Calculated properties

amorphous In-Zn mixed oxide with a molar In-to-Zn ratio of 2:1, In atom (bonded to 5 O and 1 H; to 5 O without the defect; 1.93 Å from the defect) at an O vacancy with one H 2.5 Å away (charge -1; as H on metal; the missing O was bonded to 4 In; the metals nearest to the vacant site are In at 1.6 Å, In at 1.9 Å, In at 2.4 Å, In at 2.6 Å and Zn at 3.6 Å) / r2SCAN meta-GGA (remark: such values missed their lab check, which had only other elements; a learned potential made the glass; it may ionize in a larger cell; metals trap two of the electrons, and in HSE06 such forms are almost never as stable as charge +1) / ¹¹⁵In C_Q: 198 MHz / asymmetry parameter η of the electric field gradient tensor: 0.75
α-quartz silicon dioxide, substitutional Ga impurity at the Si site complexed with a K interstitial (Ga(Si)–K(i)), q = 0 / r2SCAN meta-GGA / net Bader charge of one oxygen atom located 3.1 Å from the center of the defect, for the lower-valued of 2 kinds of site there: -1.63 e / partial charge q from Bader analysis of one O atom 3.1 Å away from the defect center, the higher in signed value of 2 types there: -1.48 e / Bader effective charge of an individual O atom at a distance of 3.4 Å from the defect center: -1.64 e / Bader effective charge of an individual O atom at a distance of 3.6 Å from the defect center: -1.64 e / Bader effective charge of an individual O atom at a distance of 3.7 Å from the defect center: -1.63 e / Bader effective charge of an individual O atom at a distance of 3.9 Å from the defect center: -1.64 e
TaN(001)/a-Al2O3/TaN(001) stack, mean line of the regular O atoms 3 to 5.5 Å from the metal in the amorphous Al2O3 in a stack / LAK ΔSCF on r2SCAN geometries (remark: one small model of the interface; the stack has a lower, rebuilt form; the oxide's binding energies are probably too high) / O 1s core-electron binding energy (CEBE) from the Fermi level, with one-line calibration to experiment: 532.81 eV
cubic cobalt monosilicide in P2_13, cubic, He(i) migration, helium pressure of 1 bar, dilute limit assumed, ignoring compound formation / PBEsol + harmonic transition-state theory on rescaled r2SCAN geometries and vibrations (remark: not checked against measurements) / log₁₀[Φ/(atoms m⁻¹ s⁻¹)] at 100 °C: -65.5 / log₁₀[Φ/(atoms m⁻¹ s⁻¹)] at 400 °C: -29.3 / log₁₀[Φ/(atoms m⁻¹ s⁻¹)] at 800 °C: -12.5
encounter complex in the gas-phase protolytic reaction of Ta(CH3)3Cl2 with HI yielding Ta(CH3)3ClI and HCl, total electron spin 0 / ωB97X-D3(BJ) / hydrogen–chlorine distance for the bond that the reaction forms: 2.73 angstrom / Mayer bond order (MBO) of the H–Cl bond created during the reaction: 0.00
(0001) face of hexagonal-phase La2O3 after hydroxylation, with OH at an areal density of 10.0 nm⁻², Ti atom (in C4H13N2OTi; bonded to O and 2 N, and to 2 O of the surface) of the adsorbed product of the step O-Ti(NMe2)3* + H2O → O-Ti(NMe2)2(OH)* + HNMe2 (earlier: Ti(NMe2)4 binds at O-H and loses NMe2 as HNMe2), adsorption density 0.83 nm⁻² / r2SCAN on r2SCAN+rVV10 geometries (remark: one of several forms of this termination; the surface is metastable, as it has a lower form; the product may have lower forms; a little less sure, as it converged slowly) / Bader charge of Ti with the core hole (hole charge included): 1.92 e / increase in the adsorbate's Bader electron population with the core hole (an overestimate of the charge transfer): 0.46
HZO in Pc, monoclinic, substitutional Mg impurity at the Hf site complexed with a substitutional Si impurity at the Hf site (Mg(Hf)–Si(Hf)), polar orthorhombic phase, Hf and Zr in alternate (001) planes, charge -2, C1 symmetry, local vibrational mode: the 2nd highest of 3 / r2SCAN meta-GGA / fractional contribution to the kinetic energy of the mode from one oxygen atom located 1.64 Å from the defect silicon: 0.44 / KE(defect Si)/KE(mode): 0.35 / fractional contribution to the kinetic energy of the mode from one oxygen atom located 1.65 Å from the defect silicon: 0.13
thermal ALD of Pt on Pt(111) from Pt(CH3)3Cp, then H2O2, doses: 10 Pa for 2 s then 100 Pa for 10 s, with 5 s purges / a mean-field microkinetic model on RPBE//rev-vdW-DF2 (worse than guessing on published processes) (remark: this model missed its lab check; the precursor already loosens a ligand as it lands; the model has no sink for the precursor's carbon, so any that stays limits growth; saturation is unsure, as dense layers rebuild the surface; no growth of Pt; that may be false, as this functional puts deposition too far uphill) / net Pt deposition per ALD cycle at 100 °C: 0.00 atoms/nm² / net Pt deposition per ALD cycle at 200 °C: -0.096 atoms/nm²
Ni(CH2CHCH2)2/NiSi(111) adsorption system (Ni/Si-terminated, 7.8 Ni/nm² preadsorbed), surface cell area 1.16 nm² / RPBE//rev-vdW-DF2 (remark: the same calculation in rev-vdW-DF2 missed its lab check on clean surfaces; an adsorbed state may be short-lived) / adsorption energy E_ads (negative = bound): -2.29 eV
gaseous RhH(CH2CHCH2)(GeH3)(CO)2 / ωB97X-D3(BJ) (remark: a species has a lower, rearranged form) / total dipole moment: 2.97 D
theta-aluminium oxide, substitutional Si impurity at the Al site (Si(Al)), aluminum site having 4 oxygen neighbours, mean distance 1.77 Å, excess of spin-up over spin-down worth 1 μB at charge 0 and 0 μB at charge -1 / r2SCAN meta-GGA (remark: one charge is never the lowest (negative U); from an extrapolated curve; such values missed their lab check) / lattice relaxation energy in charge state -1, starting from the relaxed structure of charge state 0: 1.41 eV / Huang–Rhys factor in charge state -1, starting from the geometry of charge state 0: 19
bixbyite In2O3 in Ia-3, Mg on In's site next to Si on In's site, charge +1, spin 1/2, on the In site with 6 O at a mean 2.18 Å and the In site with 6 O at a mean 2.19 Å, about C1 symmetry, nucleus: O with 4 In at 2.13 to 2.23 Å, 2.67 Å from the atom with the most spin / HSE06 hybrid DFT (remark: a lower, rearranged state exists) / ¹⁷O A-tensor eigenvalue of smallest magnitude: 2.25 MHz / intermediate-magnitude principal value of the ¹⁷O hyperfine tensor: 2.73 MHz / largest-magnitude principal value of the ¹⁷O hyperfine tensor: -19.4 MHz / A_iso^core(¹⁷O): 5.87 MHz
bare Cu2O(111), surface Cu atom (bonded to O, and to O of the adsorbate; 0.6 Å below the adsorbate-free surface's top heavy atom) beside intact adsorbed MeOH, coverage 0.81 per nm² / r2SCAN ΔSCF on r2SCAN+rVV10 geometries (remark: its lab check passed, but had no case like this; another termination may be more stable; the surface is metastable, as it has a lower form; includes a rearrangement of the slab; its calibration, in a metal, may not carry over; less sure for a transition metal in a compound) / Cu 2p3/2 BE (vs. E_vac of the adsorbate-free surface, one-point calibration to experiment): 937.69 eV
Mo(C6H6)2* → Mo(C6H6)* + C6H6* on Mo(321) precovered with 10.8 O atoms/nm², surface cell area 1.67 nm² / r2SCAN+rVV10//rev-vdW-DF2 (remark: the same calculation in rev-vdW-DF2 missed its lab check on clean surfaces' barriers; the barrier may be far too high, as the top wasn't joined to the reactant; no saddle, as the path falls straight to the products) / maximum energy along the proposed reaction path, relative to the gas-phase reactant: 0.66 eV
zinc blende GaN with Be on 16.7% of the cation sites and Ti on 16.7% of the cation sites, stress-free, one quasi-random Ga32Be8Ti8N48 cell / r2SCAN meta-GGA (remark: not checked against measurements) / cell length a: 4.435 angstrom
the aqueous equilibrium [In(CH2N5)(CH3N5)(OH)(H2O)3]⁺ ⇌ [In(CH2N5)2(OH)(H2O)3] + H⁺, ligand, in any protonation state: 5-aminotetrazolate / PBE0-D3(BJ)/SMD//B3LYP-D4 with no outer waters and a literature proton hydration energy (remark: the same calculation in ωB97M-V/SMD missed its lab check; the method's mean absolute error on like measurements is 4.1 log units) / negative base-10 logarithm of the acid dissociation constant at 25 °C: 6.2
HfB2 in P6/mmm, F trapped at a vacancy of B, F next to 3 Hf and 4 B / r2SCAN meta-GGA / partial charge on fluorine from Bader analysis: -0.82 e / F Bader volume: 7.5 Å³
(10-10) surface of AlN with one NH2 group bonded to each outermost aluminum and one hydrogen atom to each outermost nitrogen, band of the N-C stretch of CH3 bonded to N (mixed with the C-C stretch of CH3 bonded to C; the 3rd highest in wavenumber of 3 such; 2 modes per cell) at the reacting site after the step N-H* + Hf(NEtMe)4 → N-Hf(NEtMe)3* + HNEtMe, cell area 0.9 nm² / r2SCAN+rVV10 (remark: the product may have lower forms) / d_avg of the bonds involved in the stretching mode: 1.459 angstrom
clean monoclinic HfO2(-111) slab, N atom (in C4H13N2Si; bonded to 2 C and Si, and to Hf of the surface; one of 2 alike) of the adsorbed product of the step SiH(NMe2)3 → SiH(NMe2)2* + NMe2*, adsorption density 0.76 nm⁻² / HSE06 ΔSCF on r2SCAN+rVV10 geometries (remark: its lab check passed, but had no case like this; the product may have lower forms) / N 1s BE (vs. E_vac of the adsorbate-free surface, one-point calibration to experiment): 405.05 eV
(0001) slab in vacuum with 6 cation layers cleaved from bulk wurtzite ZnO (space group P6_3mc), 2×2 cell, adsorbates: OH⁻ (positive face) and H⁺ (negative face), coverage 3 per 36 Å² on each face / r2SCAN+rVV10 (remark: not checked against measurements; unsure, as the film's gap is nearly or fully closed in r2SCAN+rVV10; rough) / triplet energy relative to the singlet: 0.7 eV
amorphous In-Ga-Zn oxide (In:Ga:Zn = 4:1:1), O atom (of a hydroxyl; neighbours In at 2.20 Å (which has 6 O), In at 2.21 Å (6 O), In at 2.38 Å (5 O); H at 0.967 Å; 0.97 Å from the defect) at interstitial H (charge +1; as a hydroxyl; nearest metals In at 2.6 Å, In at 2.7 Å, In at 2.7 Å, In at 3.0 Å and In at 3.1 Å), 1 eV broadening, energy scale calibrated to ZnO's measured peak / r2SCAN with a full core hole (remark: not checked against measurements; a learned potential made the glass) / oxygen K-edge photoabsorption cross section at peak 1 of 2: 1.37 Mb / σ_peak (O K-edge, 2nd of 2 peaks): 0.86 Mb
free-standing (110)-cut membrane of rutile-structured GeO2 (P42/mnm) comprising 6 cationic layers, (2×1) supercell, clean surfaces, 2 N_O + 1 V_O per 36 Å², dopants in the outermost cation layer / one-shot HSE06 on r2SCAN+rVV10 orbitals and geometries (remark: not checked against measurements; the k-mesh can miss a band edge) / depth of the valence band maximum below the vacuum level of the face near the dopants: 7.67 eV / E_vac − E_VBM at the far surface: 7.99 eV / EA (surface nearest the dopants): 5.50 eV / electron affinity (E_vac − EC), far face: 5.82 eV / computed bandgap energy (counting any surface states): 2.17 eV
amorphous In-Ga-Zn-O (In:Ga:Zn = 2:1:1), O atom (bonded to 3 In and 1 Zn; 3.48 Å from the defect) at an O vacancy with one H 2.1 Å away (charge -1; as H on metal; the missing O was bonded to 2 In and 1 Ga; the metals nearest to the vacant site are Ga at 1.5 Å, In at 1.7 Å, In at 2.3 Å, Ga at 3.8 Å and In at 3.9 Å) / r2SCAN meta-GGA (remark: such values missed their lab check; a learned potential made the glass; metals trap two of the electrons, and in HSE06 such forms are almost never as stable as charge +1) / ¹⁷O C_Q: -2.05 MHz / asymmetry parameter η of the electric field gradient tensor: 0.74
single Sn atom adsorbed on Rh(111) / DFT (PBEsol) / shortest interatomic distance to Rh at the equilibrium adsorption site (lowest in energy): 2.62 angstrom / zad − z_top(clean) at the lowest-energy site: 2.12 angstrom / atoms-in-molecules (AIM) charge at the lowest-energy site: 0.56 e / abs(ms) of the adatom from Hirshfeld partitioning, lowest-energy adsorption site: 0.00 μB / E(hcp) − E(fcc): -0.012 eV